Simulation summary

r²SCAN predicts that cubic LaAg<sub>2</sub>Sn [Fm-3m] has a nearest-neighbour bond length d(Ag–Sn) of 3.12 Å and a nearest-neighbour bond length d(La–Ag) of 3.12 Å.

r²SCAN predicts that orthorhombic Cs<sub>4</sub>LiPu<sub>3</sub>O<sub>12</sub> [Fmm2] has a nearest-neighbour bond length d(Pu–O) of 1.83 Å, a nearest-neighbour bond length d(Li–O) of 1.94 Å and a nearest-neighbour bond length d(Cs–O) of 3.04 Å.

r2SCAN+rVV10 gives orthorhombic Sr<sub>3</sub>CaSb<sub>2</sub> [Immm] a nearest-neighbour bond length d(Sr–Sb) of 3.34 Å and a nearest-neighbour bond length d(Ca–Sb) of 3.39 Å.

r²SCAN gives Sm3Si2O8Cl [Pnma] a nearest-neighbour bond length d(Si–O) of 1.61 Å, a nearest-neighbour bond length d(Sm–O) of 2.28 Å and a nearest-neighbour bond length d(Sm–Cl) of 2.85 Å.